Computed values

| crystal | case | theory | remark | result |
|---|---|---|---|---|
| 4H-SiC | defect pair of a phosphorus dopant on a silicon site and a scandium dopant on a silicon site, 4H polytype, charge +1, spin 1/2, on the quasi-cubic site of Si and the quasi-cubic site of Si, about C1 symmetry, nucleus: Sc with 5 C at 2.09 to 2.93 Å, part of the defect, 2.15 Å from the atom with the most spin | r2SCAN on HSE06 geometries | - | Voronoi spin population of the atom 0.106 electrons |
| amorphous HfO2 surface at a coverage of 6.7 OH per nm² | O atom (bonded to C; one of 2 alike) of intact adsorbed Co(CO)3(NO), areal coverage of 0.84 per square nanometer | r2SCAN ΔSCF on r2SCAN+rVV10 geometries | its lab check passed, but had no case like this; one small patch, and a learned potential made the glass | initial-state term of ΔE_B(O 1s) relative to the substrate line 3.83 eV |
| bilayer of PtSSe (Se-Pt-S from the bottom) on PtSSe (S-Pt-Se from the bottom) in AbC AcB stacking | site letters run upward through the stack, cations lowercase and anions uppercase | rev-vdW-DF2 with spin-orbit coupling | not checked against measurements | valence band edge E_v relative to the upper vacuum level (at fractional position 0.25 along the line from Γ to K) -6.071 eV; fraction of the VBM probability density in layer 1 from the bottom 56 %; fraction of the VBM probability density in layer 2 from the bottom 44 %; vacuum-aligned CBM (top-side vacuum, 0.50 of the way from Γ to M) -5.190 eV; layer-resolved CBM weight (layer 1, numbered bottom to top) 45 %; layer-resolved CBM weight (layer 2, numbered bottom to top) 55 % |
| clean surface of InGaZnO4 in the amorphous phase | C atom (in a molecule with no bond to the surface; bonded to 2 F and 2 C; one of 4 alike) of intact adsorbed octafluorocyclobutane, areal coverage of 0.86 per square nanometer | PBEsol ΔSCF on r2SCAN+rVV10 geometries | not checked against measurements; one small patch, and a learned potential made the glass | core-level C 1s binding-energy shift (relative to C bonded to 2 F and 2 C in gaseous C4F8) -0.82 eV |